Calculated properties

CuPd2Mg6 in P-3m1, #164 | DFT (r2SCAN) | width of hyperbolic range: 0.00 eV | mean interband ε2 from 800 to 2500 nm: 20
SnAu3Ba4 in Pmm2, #25 | DFT (r2SCAN) | width of hyperbolic range: 0.00 eV | mean interband ε2 from 800 to 2500 nm: 24
GaCu3Sr4 in Pmm2, #25 | DFT (r2SCAN) | width of hyperbolic range: 0.00 eV | mean interband ε2 from 800 to 2500 nm: 27
NiY2Ge3 in Pmm2, #25 | DFT (r2SCAN) | width of hyperbolic range: 0.00 eV | mean interband ε2 from 800 to 2500 nm: 29
LaMg4Pt in Pmma | DFT (r2SCAN) | width of hyperbolic range: 0.00 eV | mean interband ε2 from 800 to 2500 nm: 40
PtPd6Sr3B2 in R-3m, #166 | DFT (r2SCAN) | width of hyperbolic range: 0.00 eV | mean interband ε2 from 800 to 2500 nm: 37
Au3CuGe in P21/m, #11 | DFT (r2SCAN) | width of hyperbolic range: 0.00 eV | mean interband ε2 from 800 to 2500 nm: 46
RhMn3V4 in P4/mmm, #123 | DFT (r2SCAN) | width of hyperbolic range: 0.00 eV | mean interband ε2 from 800 to 2500 nm: 40
Ir5TaZr6 in Cmmm, #65 | DFT (r2SCAN) | width of hyperbolic range: 0.00 eV | mean interband ε2 from 800 to 2500 nm: 50
Ag3Mg2Ge in P63/mmc, #194 | DFT (r2SCAN) | width of hyperbolic range: 0.00 eV | mean interband ε2 from 800 to 2500 nm: 38
GaAu3Sr2 in Fmmm, #69 | DFT (r2SCAN) | width of hyperbolic range: 0.00 eV | mean interband ε2 from 800 to 2500 nm: 22
Mo2PtC in P-3m1 | DFT (r2SCAN) | width of hyperbolic range: 0.00 eV | mean interband ε2 from 800 to 2500 nm: 41